Simulation summary

At the r²SCAN level, Pt2B in P21/c shows a permittivity at 633 nm (ε1) of -5.9 and a permittivity at 633 nm (ε2) of 19.

According to r²SCAN, Mg4NiBi2 in I4/mcm has a width of hyperbolic range of 0.00 eV and a mean interband ε2 from 800 to 2500 nm of 52.

According to r2SCAN+rVV10, ordered BaSe0.25S0.75 in Cmmm has a shear modulus of 25.7 GPa, a Young's modulus of 64.9 GPa, a Poisson ratio of 0.26, a density of 4.49 g/cm³, a hydrostatic bulk modulus of 45.0 GPa and a universal anisotropy index of 1.0.

According to r²SCAN, Ba3Au9Sn2 in Immm has a plasma frequency of 3.58 eV, a rms Fermi velocity of 6.11 ×10⁵ m/s, a resistivity times mean free path of 26.1 ×10⁻¹⁶ Ω m², a lowest plasma frequency of 3.22 eV, a highest plasma frequency of 3.93 eV and a resistivity times mean free path along best axis of 21.3 ×10⁻¹⁶ Ω m².